First-principles data

| Compound | Space group | System | Functional | Remark | Result | observed |
|---|---|---|---|---|---|---|
| CuSe | F-43m | - | DFT (r2SCAN) | - | net moment 0.00 μB/atom | - |
| PbMg2I6 | P-31m | (10-10) surface | r2SCAN+rVV10 | - | surface energy 0.23 J/m2 | - |
| La8Sb7 | Fm-3m | - | DFT (r2SCAN) | - | density 5.88 g/cm³; cohesive energy 4.67 eV/atom; states at Fermi level 0.54 per eV per atom | - |
| monoclinic Cu2SiS3 | Cc | (010) surface | HSE06, with the vacuum from r2SCAN+rVV10 | - | ionisation energy by HSE06 5.98 eV; electron affinity by HSE06 at the most stable face 3.47 eV | - |
| BAs doped to 10^18.8 cm⁻³ with beryllium, grown at 900 °C in 10^−3 bar of hydrogen with the anion chemical potential a fraction 0.5 of the way from the anion-poor to the anion-rich limit, and subsequently annealed at 575 °C | - | - | r2SCAN | - | log10 of the holes per cm³ 18.80; supersaturation -0.336 eV | - |
| calcite LuBO3 | R-3c | (10-14) surface | r2SCAN+rVV10 | - | ionization energy 6.54 eV | - |
| Ca3La8N9H2 | P-1 | (130) surface plane | r2SCAN+rVV10 | - | work function 2.20 eV | - |
| Pt3Pd/Ir(111) slab strained by +0.8% and held at 90 °C | - | - | RPBE harmonic vibrations | - | M-CO stretch of atop CO 474 cm⁻¹ | - |
| beta-GaO(OH) | Pmn21 | - | hybrid DFT (HSE06) | - | computed band gap 5.21 eV | GaO(OH) (α, orthorhombic, Pnma): optical gap = 5.27 eV (direct allowed, sol-gel film on quartz annealed at 300 C, UV-VIS absorption) |
| cubic BN crystal with 10^19.1 beryllium atoms per cubic centimeter, grown at 1700 °C and anion share 1 in a hydrogen ambient of 10^−1 bar and subsequently heat-treated at 700 °C | - | - | r2SCAN | hydrogen from H2 or its compound with the anion, whichever gives it the lower chemical potential | log10 of the holes per cm³ 18.45; acceptor level 0.174 eV; log10 of the solubility per cm³ 19.79; supersaturation -0.548 eV | - |
| KNaSiF6 | F-43m | site: K | r2SCAN+U ΔSCF estimate | - | estimated depth of Eu²⁺'s 5d level below the conduction band 0.53 eV | - |
| ThO | Fm-3m | (111) surface | r2SCAN+rVV10 | - | surface energy 1.45 J/m2 | - |